Cs substituting for Ba in Ba2AuAg3Sn4 (C222) (1 in 6) was studied in PBEsol, where its D(E) averaged from about 0.4 eV below to about 0.4 eV above EF equals 0.484 states/eV per atom.

Within mBEEF, the Al_{In} defect in barium indium silicide (Ba5InSi2) (Fmmm, No. 69) (1 out of 4) is found to have a D(E) averaged from about 0.4 eV below to about 0.4 eV above EF of 0.800 states/eV per atom.

Within HSE03, the neutral V_{Hf} defect (site 2 of 4) in ordered HfS0.25Se0.75Te (Pm, No. 6) (24 atoms per supercell) (remark: doubtful: the cell, or its vacuum, may be too small for this result) is found to have a D(E) averaged from about 0.4 eV below to about 0.4 eV above EF of 0.257 states/eV per atom.

The neutral V_{S} defect (site 6 of 8) in tungsten titanium molybdenum sulfide (W2TiMoS8) (P3m1, No. 156) (48 atoms per supercell) was studied in vdW-DF3-opt1, where its D(E) averaged from about 0.4 eV below to about 0.4 eV above EF equals 0.167 states/eV per atom.

Within LDA, Ir substituting for Pt (site 1 of 3) in Fe2Co3Pt5 (P4/mmm) (20% Ir) is found to have a D(E) averaged from about 0.4 eV below to about 0.4 eV above EF of 1.218 states/eV per atom, a DOS spin polarization near EF of -20.81 %, a total magnetization of the cell of 9.907 μ_B and a maximum local spin moment of 2.720 μ_B.

The neutral Cu_{Pd} defect (8-fold site) in Pd3AgCu2 intermetallic (P4/mmm, No. 123) (24 atoms per supercell) was studied in r²SCAN, where its D(E) averaged from about 0.4 eV below to about 0.4 eV above EF equals 0.653 states/eV per atom.

Within r2SCAN+rVV10, the neutral Co_{Si} defect (site 2 of 3) in calcium cobalt platinum silicide (Ca2CoPt3Si4) (P-4m2, No. 115) (30 atoms per supercell) is found to have a D(E) averaged from about 0.4 eV below to about 0.4 eV above EF of 0.475 states/eV per atom, a DOS spin polarization near EF of -2.59 % and a maximum local spin moment of 1.952 μ_B.

Within AM05, Sc2Ag3 intermetallic (I4/mmm, No. 139) is found to have a D(E) averaged from about 0.4 eV below to about 0.4 eV above EF of 0.733 states/eV per atom.